ThTi2O6 (space group C2/c) by HSE06 hybrid DFT => calculated electronic band gap 4.91 eV
Ba4SrO5 (space group I4/m) by TASK => calculated electronic band gap 3.57 eV
ZrBa6O8 (space group No. 225) by r2SCAN+rVV10 => calculated electronic band gap 2.88 eV
ZnBeGe2N4 (space group Pc) by DD-r2SCANH with spin-orbit coupling => calculated electronic band gap 4.59 eV